Formula	System	Functional	Remark	⁶⁷Zn NQCC (C_Q) [MHz]
amorphous InGaZnO4 (cooled at 3 K/ps)	Zn atom (bonded to 4 O; 3.28 Å from the defect) at interstitial H (charge +1; as a hydroxyl; nearest metals Ga at 2.3 Å, Ga at 2.6 Å, In at 2.8 Å, In at 3.1 Å and In at 3.1 Å)	HSE06 on r2SCAN geometries	such values missed their lab check; a learned potential made the glass	29.9